Calculated properties

Task: estimate the PET-MAD-S 1.6 (machine-learned potential) result for Sr2PtLi (#160).
Answer: formation energy -0.55 eV/atom

Q: What does r²SCAN+rVV10 give for Na2Ge2Se5 (#14)?
A: The formation energy is -0.67 eV/atom.

Q: What does r²SCAN+rVV10 give for Mo2WPd3AlGe2 (Pm) (remark: doubtful: it includes the strain energy of another functional's geometry)?
A: The formation energy is -0.05 eV/atom.

Task: estimate the GGA-PBEsol result for W3Ti2Si2C7 (#160).
Answer: formation energy 0.19 eV/atom

Task: estimate the SevenNet-0 (machine-learned potential) result for W2GaC (#166) (remark: doubtful: it relaxed to a cell whose proportions differ from the given one's by over 8%).
Answer: formation energy -0.07 eV/atom

Q: What does PET-OMAD-S (machine-learned potential) give for Nb2Ta2SSe7 (#156) (remark: doubtful: it includes the strain energy of another functional's geometry)?
A: The formation energy is -0.87 eV/atom.

Task: estimate the WC result for Au2CuGa (#123).
Answer: formation energy -0.12 eV/atom

Q: What does LDA give for Bi2SbAsS6Se2 (P1) (remark: doubtful: it includes the strain energy of another functional's geometry)?
A: The formation energy is -0.08 eV/atom.

Task: estimate the GGA-PBEsol result for CuMoF6 (#194).
Answer: formation energy -1.85 eV/atom

Q: What does LDA give for HfTi2VO8 (#21) (remark: doubtful: it includes the strain energy of another functional's geometry)?
A: The formation energy is -3.46 eV/atom.

Task: estimate the GGA-PBEsol result for ScPd4ZnGa2 (#71).
Answer: formation energy -0.71 eV/atom

Task: estimate the r²SCAN result for Zr2WAu (#123).
Answer: formation energy -0.27 eV/atom